* SnSrO₃ (No. 148): MACE-MPA-0 (machine-learned potential) heat of formation -2.36 eV per atom
* W₃TaSi₈ (No. 47): hybrid DFT (HSE06) elastic-constant Debye temperature T_D 605.9 K
* L12 PdNi₃: hybrid DFT (HSE06) compression modulus 131 GPa
* Co₃Rh₃MoTi (No. 115): DFT-PBEsol (remark: without LO-TO splitting) ω_max(Γ) 273 1/cm
* Ruddlesden-Popper Fe₂Sr₃O₆: r2SCAN+rVV10 (remark: not the ground state) heat of formation -2.53 eV per atom [expt.: formation enthalpy -684.6 kcal/mol (298 K)]
* rock-salt AlN, +2.4% biaxial strain parallel to (001), zero out-of-plane strain: SCAN+rVV10 E_strain 17.13 meV atom⁻¹, mean in-plane stress (negative in compression) 13.72 GPa
* Zn₃CdMg₂Te₆ (No. 156), +0.8% biaxial strain parallel to (0001): DFT (LDA) mean atomic volume 30.6 Å^3/atom
* AlInSe₂ (No. 15): DFT (r2SCAN) (remark: doubtful: it includes the strain energy of another functional's geometry) heat of formation -0.79 eV per atom
* InYGe₂O₇ (No. 5), +1% biaxial strain parallel to (001): hybrid DFT (HSE06) theoretical minimum vertical band gap 4.671 eV
* ZnHgCd₂Te₄ (No. 156): DFT-PBEsol softest optical mode frequency at q = 0 (negative if unstable) 19.57 1/cm
* VS₂ (No. 186): rVV10 a 3.235 Å, unit cell dimension c 11.82 Å, density ρ 3.568 g/cm3, average nearest-neighbor distance ⟨d_NN⟩ 2.373 Å
* Sn₂SSeTe₂ (No. 5): B1WC theoretical minimum vertical band gap 1.203 eV